Simulation summary

r²SCAN+rVV10 predicts that a top Cu atom (originally bonded to 3 Cl) carrying 1 acac (the surface has 1 Cl fewer) on CuCl(110) (1.60 nm² cell) (remark: the whole slab distorted, so it may not be the real surface) has a q_Bader(Cu) of 0.70 e, a total Bader charge on the ligands of -0.72 e, a Cu atom outward displacement of 0.09 angstrom, a shortest Cu–surface bond length of 2.24 angstrom and a number of bonds anchoring the copper atom to the surface that remain of 2.
HISS predicts that F on O's site in amorphous Ga-Zn oxide (Ga:Zn = 1:1) (at an O site originally bonded to Ga at 1.86 Å, Ga at 1.87 Å, Zn at 1.93 Å) (remark: a learned potential made the glass; not checked against measurements; one site in one model) has a Fermi level, counted upwards from the conduction band minimum, at which the ion takes two electrons and parts into a neutral O vacancy and a distant ion (charge +1) of -0.58 eV.
r²SCAN+rVV10 gives a surface Ta atom (bonded to 10 Ta, and to S of the adsorbate; 0.1 Å above the adsorbate-free surface's top heavy atom; one of 2 alike) beside intact adsorbed EtSH on bare Ta(110) surface (coverage 0.81 per nm²) (remark: at best metastable, as a reacted form is lower) a Ta-Ta bond length (min) of 2.80 angstrom, a maximum bond distance r_max(Ta–Ta) of 3.34 angstrom and a Ta–S bond length to the adsorbate of 2.50 angstrom.
HSE06-D3(BJ)//r²SCAN+rVV10 predicts that the reaction PH2* → PH* + H* (decomposition of an adsorbed fragment; the group's H moves to a surface C atom that is bonded to its site) at two bonded surface atoms (C-PH2 and bare C) on diamond(110) surface, elsewhere covered by H (1.07 nm² cell) (remark: its k-points omit Γ, so the gap may be too wide) has a calculated thin-slab band gap including surface states before the reaction of 2.99 eV, an energy of the slab's highest occupied state with respect to vacuum prior to reaction of -4.33 eV, a lowest unoccupied energy level of the starting slab with respect to vacuum of -1.34 eV, a calculated HOMO–LUMO gap of the thin slab at the TS (including surface states) of 2.16 eV and a calculated post-reaction bandgap of the thin slab with surface states included and the products still adsorbed of 2.24 eV.
optB86b-vdW on r²SCAN geometries predicts that vacancy-mediated migration of Li in NbC (Fm-3m) (on Nb's site, paired with a vacancy of Nb) (remark: the same calculation in r2SCAN missed its lab check; may not be converged with the cell's size) has a Q at fixed vacancy concentration of 4.69 eV.
r²SCAN with half a core hole gives an O atom (of a hydroxyl; neighbours Ga at 1.93 Å (which has 4 O), Zn at 2.06 Å (4 O), In at 2.31 Å (6 O); H at 0.982 Å; 0.98 Å from the defect) at interstitial H (charge +1; as a hydroxyl; nearest metals Ga at 2.4 Å, Zn at 2.5 Å, Ga at 2.7 Å, Zn at 2.8 Å and In at 2.9 Å) in amorphous In-Ga-Zn-O (In:Ga:Zn = 1:1:2) (1 eV broadening, energy scale calibrated to ZnO's measured peak) (remark: such values missed their lab check; a learned potential made the glass) an O K-edge onset energy (σ = 0.25 Mb) of 534.40 eV, a spectral centroid Ec of the oxygen K-edge absorption in the range 528 to 548 eV of 540.30 eV and a X-ray energy at which the O K-edge absorption has its only peak of 539.7 eV.
RPBE//r²SCAN+rVV10 gives the etch step *Ni + *F → NiF(g) (the Ni is an adatom, and takes F from the terrace) on Ni(111) with 1.2 F per nm² on its terrace (0.83 nm² cell) (remark: not checked against measurements; the open-shell product is less sure) a ΔE_rxn (to separated products) of 2.17 eV and a desorption energy of the gaseous reaction product of 2.43 eV.
HSE06 ΔSCF on r²SCAN geometries predicts that an O atom (neighbours Zn at 1.95 Å (which has 4 O), Zn at 1.96 Å (4 O), Zn at 1.96 Å (4 O), Zn at 2.01 Å (4 O)) in amorphous In-Zn-O with In:Zn = 1:5 (defect-free, quenched sample 4) (remark: not checked against measurements; a learned potential made the glass) has an O 1s core-level binding energy shift relative to the O average in the defect-free film of 0.20 eV.
r²SCAN+rVV10 gives tetragonal (P42/nmc) HfO2 with Sc on 6.25% of the cation sites and H on 3.12% of the anion sites (stress-free, one quasi-random Hf30Sc2O62H2 cell) an average Bader charge per Sc atom of 2.10 e, an average Bader charge per Hf atom of 2.73 e, an average Bader charge per O atom of -1.37 e and an average Bader charge per H atom of -0.63 e.
ωB97M-V/SMD//B3LYP-D4 gives Si–O bond cleavage in Si(OSiH3)(OH)2-OH (a cluster model of SiO2) by aqueous F⁻ in the presence of NH4⁺ (3 further explicit waters, etchant at 1 mol/L, its parts already together, associative path) (remark: this method missed its lab check) a gas-phase electronic energy component of the Gibbs free energy of activation at 25 °C of -91.3 kJ mol⁻¹, a continuum solvation contribution to ΔG‡ at 25 °C of 79.9 kJ mol⁻¹, a vibrational zero-point term in the activation Gibbs energy at T = 25 °C of 7.9 kJ mol⁻¹, a thermal enthalpy contribution to the Gibbs free energy of activation at 25 °C of -1.2 kJ mol⁻¹ and an entropy correction (-TΔS) to the Gibbs activation energy at 25 °C of 57.3 kJ mol⁻¹.
PBEsol on HSE06 geometries predicts that interstitial Ir (Ir_i) in m-HfO2 (charge +2, spin 1/2, about Ci symmetry, nucleus: Hf with 7 O at 2.04 to 2.23 Å, 7.03 Å from the atom with the most spin, mean of 2 alike) (remark: hardly checked against measurements for such a metal; the isotropic part lacks core polarization) has a ¹⁷⁷Hf Fermi contact hyperfine interaction of 4.00 MHz and a ¹⁷⁷Hf anisotropic hyperfine parameter b (A∥ = a + 2b) of 0.26 MHz.
DFT-HSE06 gives B on Ge's site next to Sb on Ge's site in diamond-cubic Ge (Fd-3m) (in its lowest form at each charge) a change in defect formation energy at -1.5% volumetric strain under hydrostatic deformation, charge state 0 of -81 meV, a change in defect formation energy at +1.5% volumetric strain under hydrostatic deformation, charge state 0 of 78 meV, a formation energy relative to the unstrained crystal at -2% biaxial strain in the (001) plane, most stable orientation, defect charge 0 of -143 meV, a formation energy relative to the unstrained crystal at +2% biaxial strain in the (001) plane, most stable orientation, defect charge 0 of 133 meV, a change in defect formation energy at -1% strain under uniaxial stress along [110] for charge state 0, most favorable orientation of -38 meV and a change in defect formation energy at +1% strain under uniaxial stress along [110] for charge state 0, most favorable orientation of 29 meV.
DFT-r2SCAN predicts that an O atom (bonded to 3 Ga; 2.85 Å from the defect) at interstitial H (charge -1; as a hydroxyl; nearest metals Ga at 2.4 Å, Ga at 2.5 Å, Ga at 2.7 Å, Ga at 3.3 Å and Ga at 3.3 Å) in amorphous form of Ga2O3 (remark: not checked against measurements; a learned potential made the glass; metals trap two of the electrons; includes a lasting rearrangement of the glass; without the cell's charged background, about 0.2 eV higher per unit of positive charge; with the core hole its sign may differ) has an initial-state oxygen 1s core-electron binding energy minus its mean value in the film without defects of 0.21 eV and an O 1s BE shift (initial state only, same atom, defective minus pristine) of -0.44 eV.
PBE0-D3(BJ)//ωB97X-D3(BJ) gives the gas-phase ion-pair formation e⁻ + Ti(OMe)4(SMe2) → Ti(OMe)3(SMe2)⁺ + OCH3⁻ + e⁻ (remark: not checked against measurements) a thermochemical threshold at 0 K of 7.28 eV.
DD-r²SCAN gives substitutional W on the Ti site (WTi) in rutile TiO2 (net spin 1 μB at charge +1 and 2 μB at charge 0) (remark: depends on the cell's size) a transition level ε(+1/0) measured from the VBM of 3.16 eV and a transition level ε(+1/0) measured down from the CBM of 0.31 eV.
RPBE//r²SCAN+rVV10 predicts that the reaction N-Zr(NMe2)3* + NH3 + NH3 → N-Zr(NH2)(NMe2)2* + HNMe2 + NH3 (co-reactant's ligand exchange; following N-H* + Zr(NMe2)4 → N-Zr(NMe2)3* + HNMe2; the grafted Zr is bonded to one NH and one NH2 of the surface) on (0001) surface of β-Si3N4 covered with NH2 (6.0 nm⁻²) and NH (6.0 nm⁻²) (1.50 nm² cell) (remark: not checked against measurements) has a ΔE from infinitely separated reactants to infinitely separated products of -0.49 eV, a ΔE from infinitely separated reactants to infinitely separated products for the best of the sites tested of -0.39 eV, a ΔE (separated reactants → adsorbed products, before desorption) of 0.08 eV and a desorption energy of both gaseous products of -0.57 eV.